Computed values

compound; space group; system; method; remark; result
SiC (silicon carbide); P6_3mc, No. 186; substitutional Cu on the Si site at the C core of the basal 90° Shockley partial dislocation, 4H polytype, Burgers vector 1/3⟨1-100⟩, line along ⟨11-20⟩, glide plane (0001), core structure: glide set, with the single-period reconstruction, one defect per 12.3 Å of line; r2SCAN meta-GGA; -; "distance from Cu to its nearest atom (in the bulk, charge -1) 1.99 Å; Löwdin charge of Cu (in the bulk, charge -1) 1.12 e; Hirshfeld moment of Cu (in the bulk, charge -1) 0.62 μB"
GaP (gallium phosphide); F-43m, No. 216; Cu substituting for Ga at the P core of the Lomer edge dislocation, Burgers vector 1/2⟨110⟩, line along ⟨110⟩, glide plane (001), core structure: 5/7 ring, one defect per 15.4 Å of line; r2SCAN meta-GGA; the crystal between the cell's cores is strongly sheared; "distance from Cu to its nearest atom (in the bulk, charge -2) 2.26 Å; Löwdin charge of Cu (in the bulk, charge -2) 0.78 e"
Ta (tantalum); Im-3m, No. 229; substitutional Cu on the Ta site at the 1/2⟨111⟩ 71° mixed dislocation, b = 1/2⟨111⟩, ξ ∥ ⟨111⟩, (110) glide plane, defect repeated periodically every 8.5 Å along the line; GGA-PBEsol; -; "distance from Cu to its nearest atom (in the bulk) 2.82 Å; Löwdin charge of Cu (in the bulk) 0.68 e"